Formula & Space group & System & Method & Remark & Result & observed \\
\hline
MgLu2S4 & Fd-3m & started as Fd-3m & PW91 & - & energy relative to the I41/amd structure 0.000 meV/atom & - \\
Al3InN4 & I4/mmm & +2.4% uniaxial strain along [001] & AM05 & - & electron effective mass 0.33 electron masses & - \\
NiCuSe$_2$S$_2$ & P2/m & under uniaxial strain of +1% in the [001] direction & PBE & - & theoretical band gap 0.00 eV & - \\
ZrWS$_4$ & P-6m2 & biaxially strained by +1% in the (0001) plane & r²SCAN & - & theoretical band gap 0.00 eV & - \\
HfMo$_2$N$_3$ & C2/m & under uniaxial strain of -0.8% in the [010] direction & PBE & - & density of states within about 0.4 eV of the Fermi level 0.370 states/eV per atom; energy relative to the unstrained cell 0.949 meV/atom; uniaxial stress, positive in tension -3.058 GPa & - \\
ordered SrHf$_{0.5}$Ti$_{0.5}$O$_3$ & Amm2 & - & WC & - & electron effective mass 1.74 electron masses & - \\
rock-salt lead selenide & - & - & PBEsol & without LO-TO splitting & highest zone-center phonon 54 cm⁻¹ & zone-centre TO phonon = 44 cm⁻¹ (NaCl type, 77 K) \\
ordered InSb$_{0.25}$As$_{0.75}$ & P-43m & - & PBE & doubtful & Vickers hardness (empirical estimate) 2.614 GPa; longitudinal speed of sound in a polycrystal 3.582 km/s; transverse speed of sound in a polycrystal 1.792 km/s; elastic Debye temperature 190.5 K & - \\